Computed values

Compound; Case; Functional; Remark; Result
the Σ73 (11 5 0)[001] symmetric tilt grain boundary in bcc Mo; -; r²SCAN + Landauer transport; this method missed its lab check; "specific resistance 0.893 fΩ m²; average reflection probability R 52.0 %; G/A (Landauer) 0.5828 ×10¹⁵ S/m²"
the bcc W(110) / 2 atomic planes of bcc Ta(110) / bcc W(110) junction; listed from the bottom up, strained by up to 2.7%, close-packed rows parallel; PBEsol + Landauer transport; "the same calculation in r2SCAN missed its lab check on sharp joins of pure metals; an idealized interface"; "specific resistance 1.05 fΩ m²; average reflection probability R 47.8 %; G/A (Landauer) 0.4573 ×10¹⁵ S/m²"
Σ11 (441)/(-2-25)[1-10] asymmetric tilt grain boundary in CsCl-type RuAl; -; r²SCAN + Landauer transport; "this method missed its lab check on pure metals' clean boundaries; may not be converged"; "specific resistance 1.32 fΩ m²; mean electron reflectivity seen from the (441) grain 64.3 %; mean electron reflectivity seen from the (-2-25) grain 63.9 %; G/A (Landauer) 0.4874 ×10¹⁵ S/m²"
hcp Ru(0001) (bottom) / HfSi(010) in the FeB structure (top); lower crystal first, 12:2 ratio of surface cells, max. strain 1.7%, 1° between close-packed directions of adjacent crystals; PBEsol + Landauer transport; "the same calculation in r2SCAN missed its lab check on sharp joins of pure metals; an idealized interface; may not be converged"; "specific resistance 5.16 fΩ m²; average electron reflection coefficient, incident from the bottom Ru 92.2 %; mean R for electrons entering the interface from the upper HfSi 45.1 %; G/A (Landauer) 0.1330 ×10¹⁵ S/m²"
(20-23) twin boundary in WC-type WC; -; r²SCAN + Landauer transport; this method missed its lab check on pure metals' clean boundaries; "specific resistance 5.82 fΩ m²; average reflection probability R 60.6 %; G/A (Landauer) 0.1042 ×10¹⁵ S/m²"
(11-24)[1-100] symmetric tilt GB in hcp Os; -; LAK + Landauer transport; the same calculation in r2SCAN missed its lab check; "specific resistance 1.30 fΩ m²; average reflection probability R 65.3 %; G/A (Landauer) 0.5005 ×10¹⁵ S/m²"
CsCl-type RuSi(110) / F (6.7 atoms/nm²) / CsCl-type RuSi(110) stack; layers listed bottom to top, close-packed directions aligned; LAK + Landauer transport; "the same calculation in r2SCAN missed its lab check on sharp joins of pure metals; an idealized interface; a lower structure may exist"; "specific resistance 7.21 fΩ m²; average reflection probability R 75.7 %; G/A (Landauer) 0.1050 ×10¹⁵ S/m²"
the Σ9 (552)/(-1-12)[1-10] asymmetric tilt grain boundary in fcc Al; -; LAK + Landauer transport; the same calculation in r2SCAN missed its lab check; "specific resistance 0.425 fΩ m²; mean electron reflectivity seen from the (552) grain 35.9 %; mean electron reflectivity seen from the (-1-12) grain 37.7 %; G/A (Landauer) 0.8650 ×10¹⁵ S/m²"
bcc-W(110)/rs-TaN(111)/bcc-W(110) with an Ta-terminated, 3-atomic-layer TaN film; bottom layer first, near-coincidence cell with 6, 5 and 6 surface unit cells, strain no more than 1.3%, twist angles between neighbouring crystals' close-packed directions θ1 = 19°, θ2 = 19°; PBEsol + Landauer transport; "the same calculation in r2SCAN missed its lab check on sharp joins of pure metals; an idealized interface"; "specific resistance 2.24 fΩ m²; average reflection probability R 67.0 %; G/A (Landauer) 0.2996 ×10¹⁵ S/m²"
CsCl-type RuAl(110) / C11b WSi2(110) junction; lower crystal first, 11:8 ratio of surface cells, max. strain 2.1%, 13° between close-packed directions of adjacent crystals; PBEsol + Landauer transport; "the same calculation in r2SCAN missed its lab check on sharp joins of pure metals; an idealized interface; sensitive to the cell, as the crystal has few channels"; "specific resistance 9.28 fΩ m²; mode-averaged reflection probability of electrons injected from the bottom RuAl electrode 94.5 %; mean R for electrons entering the interface from the upper WSi2 44.3 %; G/A (Landauer) 0.07476 ×10¹⁵ S/m²"
Σ17(530)[001] STGB in fcc Au; -; LAK + Landauer transport; the same calculation in r2SCAN missed its lab check; "specific resistance 0.157 fΩ m²; average reflection probability R 12.3 %; G/A (Landauer) 0.7861 ×10¹⁵ S/m²"
Σ29 (520)[001] symmetric tilt grain boundary in CsCl-type IrAl; -; LAK + Landauer transport; the same calculation in r2SCAN missed its lab check on pure metals' clean boundaries; "specific resistance 13.7 fΩ m²; average reflection probability R 79.5 %; G/A (Landauer) 0.05812 ×10¹⁵ S/m²"
fcc Ir(111) / melt-quenched Ti2ON (≈ 10 Å) / fcc Ir(111) trilayer; E_min of 3 small samples, layers bottom to top, close-packed rows parallel, leads mutually aligned; PBEsol + Landauer transport; "the same calculation in r2SCAN missed its lab check on sharp joins of pure metals; a learned potential made the glass; its magnetic state is unsure"; "specific resistance 5.09 fΩ m²; average reflection probability R 90.8 %; G/A (Landauer) 0.1784 ×10¹⁵ S/m²"
(334) symmetric tilt boundary with tilt axis [1-10] in C11b MoSi2; -; r²SCAN + Landauer transport; "this method missed its lab check on pure metals' clean boundaries; sensitive to the cell, as the crystal has few channels; may not be converged"; "specific resistance 18.4 fΩ m²; average reflection probability R 69.7 %; G/A (Landauer) 0.03793 ×10¹⁵ S/m²"
the asymmetric 52.2° grain boundary (5 -11 3)/(-5 -9 7) (Σ31) in CsCl-type RhAl; -; r²SCAN + Landauer transport; "this method missed its lab check on pure metals' clean boundaries; may depend on the cell's size; a form of nearly equal energy has another resistance; may not be converged"; "specific resistance 4.83 fΩ m²; mean electron reflectivity seen from the (5 -11 3) grain 67.8 %; mean electron reflectivity seen from the (-5 -9 7) grain 66.8 %; G/A (Landauer) 0.1393 ×10¹⁵ S/m²"
fcc Cu(111)/rocksalt TaC(001)/fcc Cu(111) heterostructure with a TaC thickness of 4 atomic planes; stack listed bottom to top, 9:5:9 surface unit cells, maximum strain 1.3%, twist between close-packed rows of successive crystals 16° then 16°, leads aligned; r²SCAN + Landauer transport; "this method missed its lab check on sharp joins of pure metals; an idealized interface"; "specific resistance 2.02 fΩ m²; average reflection probability R 69.2 %; G/A (Landauer) 0.3434 ×10¹⁵ S/m²"